Computed values

amorphous ternary oxide containing indium and gallium in a mole ratio of 1 to 5, O atom (bonded to 4 Ga; 3.71 Å from the defect) at an O vacancy holding two H (charge 0; as two H on metals; the missing O was bonded to 3 Ga; nearest metals Ga at 2.0 Å, Ga at 2.1 Å, Ga at 2.5 Å, Ga at 3.4 Å and In at 3.5 Å) by r²SCAN (remark: not checked against measurements; a learned potential made the glass; with the core hole its sign may differ) => initial-state O 1s binding-energy shift (relative to its element's mean in the defect-free film) 0.17 eV, initial-state O 1s binding-energy shift (relative to the same atom without the defect) 0.02 eV
hexagonal Zr4Al3 (P6/mmm), anti-site disordering, long-range order parameter S = 0.01, with 1 fully ordered and 0 fully disordered by GGA-PBEsol (remark: the lattice partly rebuilt itself on relaxing; a cell changed shape, which a film might not allow) => shortest distance from Al to the nearest Al 2.45 Å, shortest distance from Al to the nearest Zr 2.63 Å, shortest distance from Zr to the nearest Zr 2.54 Å
NH adsorbed on Al/Cu-terminated θ-CuAl2(101) by optB88-vdW//rev-vdW-DF2 (remark: the same calculation in rev-vdW-DF2 missed its lab check) => formation energy (against NH3(g) and H2(g)) -0.80 eV
single niobium adatom on a bare GaN(10-10) surface by HSE06+D3(BJ)//r²SCAN+rVV10 (remark: the same calculation in r2SCAN+rVV10 missed its lab check on metal adatoms; the adatom is metastable, as it's lower once it enters or rearranges the surface) => adsorption energy from the free atom (negative if bound) -4.667 eV
oxygen interstitial (O_i) in amorphous In-Ga oxide with In:Ga = 2:1, site whose relaxed q = 0 state is a peroxy group, bonds in Å: first O to Ga 1.92 and In 2.18, second O to In 2.15 and 2.26 by r²SCAN (remark: a learned potential made the glass; not checked against measurements, and a related check on crystals missed; the RPA puts such levels lower in energy; one site in one model) => transition level below conduction band (0/-2) 0.67 eV
splitting of the Si–Si linkage of Si(OH)3-Si(OH)3 (a cluster representing silicon) by HF dissolved in water, extra explicit waters: 3, etchant: 1 M, mechanism: associative by ωB97M-V/SMD//B3LYP-D4 (remark: this method missed its lab check; the change with temperature is unreliable) => Gibbs energy barrier at 80 °C (largest rise from the reactants or any minimum reached first) 91.3 kJ/mol, log10 of the Eyring rate per bond in s⁻¹ (80 °C, 1 mol/L of etchant) -0.6
surface reaction N2O_ads → NO_ads + N_ads on Mo(110) with 2.9 × 10¹⁴ cm⁻² of preadsorbed (CH3)3CN, slab area 1.75 × 10⁻¹⁴ cm² per cell by harmonic transition-state theory on rev-vdW-DF2 (remark: this method missed its lab check on clean surfaces' barriers; an adsorbed state may be short-lived; it may split as it lands) => log10 of the forward rate constant in s⁻¹ (200 °C) 12.9, log10 of the forward rate constant in s⁻¹ (300 °C) 12.9, log10 of the forward rate constant in s⁻¹ (400 °C) 12.9
MgO, Cr atom occupying a Mg lattice site, charge +2, spin 1, about C2h symmetry, nucleus: Mg with 6 O at 2.06 to 2.14 Å, 3.01 Å from the atom with the most spin, mean of 8 alike by DD-PBE0 on HSE06 geometries => quadrupole coupling eQVzz/h of ²⁵Mg -1.83 MHz, net spin on the atom (in its Voronoi cell) 0.002 electrons